Computed values

TaC [P6₃/mmc, #194]; PBE; density 12.14 g cm⁻³; nearest-neighbor distance averaged over all atoms 2.147 angstrom; unit-cell edge length a 3.718 angstrom; lattice parameter c 4.410 angstrom; mean bond length between the Ta site and its 4 nearest neighbours 2.161 angstrom; vs measured: TaC (Fm-3m): density 14.48 g/cm³ (theoretical density)